clean Cu(100), ordered monolayer of the carboxylic acid C12H24O2 (R-COOH → RCOO* + ½ H2, R = undecyl), molecular coverage 5.26 nm⁻², 2 per periodic cell / rev-vdW-DF2 (remark: not checked against measurements) / reaction energy per molecule (from the uncoated surface and the gas, negative if favourable): -1.78 eV / reaction energy per area (from the uncoated surface and the gas, negative if favourable): -9.4 eV/nm² / work function of the uncoated surface: 4.82 eV
(001) face of bare monoclinic HfO2, ordered monolayer of the thiol C6H6S (R-SH → RS* + H*, R = phenyl, H* on a surface anion), molecular coverage 3.79 nm⁻², 2 per periodic cell / optB88-vdW on rev-vdW-DF2 geometries (remark: not checked against measurements) / reaction energy per molecule (from the uncoated surface and the gas, negative if favourable): -1.81 eV